Calculated properties

InGaMgO$_4$ (R3m) / DFT (PBE) / ρ: 5.366 g/cm^3 / average nearest-neighbor distance: 2.010 angstrom / a-axis length: 3.381 angstrom / lattice constant c: 25.59 angstrom / avg. NN distance at the Mg site (4 neighbors): 2.005 angstrom
fluorite-type SnO$_2$ (Fm$\bar{3}$m) / DFT (PBEsol) / ρ: 7.613 g/cm^3 / average nearest-neighbor distance: 2.202 angstrom / a-axis length: 5.085 angstrom / avg. NN distance at the Sn site (8 neighbors): 2.202 angstrom [experiment: SnO2 (cassiterite, P42/mnm): density = 6.95 g/cm³ (single crystal)]